Within rev-vdW-DF2, RhH(PF3)4 adsorbed on Rh(111) (remark: an adsorbed state has a lower form, perhaps behind a barrier) is found to have a shortest bond from adsorbate Rh to surface Rh of 2.90 Å, a shortest bond from adsorbate P to surface Rh of 2.44 Å, a shortest bond from adsorbate H to surface Rh of 1.77 Å, a longest Rh-P bond length within the adsorbate of 2.38 Å, a longest F-P bond length within the adsorbate of 1.63 Å and a Rh-H bond length within the adsorbate of 1.84 Å.